First-principles data

ordered Li4Sn0.5Ge0.5O4 (Amm2) | DFT-HSE06 (remark: doubtful: it includes the strain energy of another functional's geometry) | ΔE_mix vs. Cmcm Li4GeO4 and Cmcm Li4SnO4 4.566 meV per atom